Simulation summary

the reaction AlHI* → AlI* + H* on Mo(110); harmonic transition-state theory on RPBE//rev-vdW-DF2; log10(k_rev/s⁻¹) at 300 °C, per site at unit coverages 11.0
hydroxylated (0001) surface of α-Al2O3 with a bridging OH density of 15.3 nm⁻², reaction O-H* + HfCl4 → O-HfCl3* + HCl (first ligand exchange), in-plane supercell area 1.37 nm²; r²SCAN+rVV10; ΔZPE‡ (transition state minus adsorbed state) -0.15 eV; ZPE correction to the apparent activation barrier, measured from the separated reactants -0.12 eV; ΔZPE_ads before reaction 0.03 eV
beta-Si3N4 (space group P63/m), P on Si's site next to P on Si's site, charge -2, atom: N with 1 P at 1.53 Å and 1 Si at 1.66 Å, 1.5 Å from the defect; r2SCAN meta-GGA; ground-state Bader charge of N -2.12 e; shift in the QTAIM atomic charge of N from its value in the defect-free crystal 0.19 e
gaseous W(iPr)F5, name: pentafluoro(isopropyl)tungsten; ωB97M-V//ωB97X-D3(BJ); weight of C-centered 2p orbitals in the vertical-ionization hole orbital 45 %; weight of W-centered 5d orbitals in the vertical-ionization hole orbital 20 %; weight of H-centered 1s orbitals in the vertical-ionization hole orbital 15 %; weight of F-centered 2p orbitals in the vertical-ionization hole orbital 14 %; RMS radius of the orbital vacated by vertical ionization 1.9 Å